Computed values

DFT (r2SCAN) predicts that orthorhombic Rb2CuNbTe4 (space group Pca2_1) has a formation energy of -0.79 eV per atom.
DFT (PBEsol) gives tetragonal Sc3Ta3Au4 (space group P4/mmm) a density of 13.29 g/cm³, an energy above competing phases of 79 meV/atom and a states at Fermi level of 0.73 per eV per atom.
G0W0 with spin-orbit coupling gives rhombohedral NaLaCd2Te2S2 (space group R-3m) a theoretical band gap of 2.56 eV.
DFT (r2SCAN) gives orthorhombic Ba2PbTi4SnO12 (space group Pmm2) a magnetic moment of 0.00 μB per atom.